Simulation summary

anatase titanium(IV) oxide (I41/amd), under +1.12% shear between [001] and [100]
functional: mBEEF
electron effective mass m*: 0.66 m_e
measured: unstrained TiO2 (anatase, I41/amd): electron mass = 1 m_e (smallest effective mass, slightly oxygen-deficient)

MgO7Si2Zr (C2)
functional: vdW-DF
electron effective mass m*: 1.83 m_e

CdPb4Se5 (I4/mmm), +1% (110) biaxial strain
functional: DFT-HSE06
electron effective mass m*: 0.22 m_e

Al6Si5 (R-3c), ε_[0001] = -1%, uniaxial
functional: MN12-SX
electron effective mass m*: 0.45 m_e